First-principles data

DFT (PBEsol) predicts that LiYCu2P2 in P-3m1 has a near-Fermi-level density of states (DOS, window half-width ≈ 0.4 eV) of 0.097 states/eV per atom.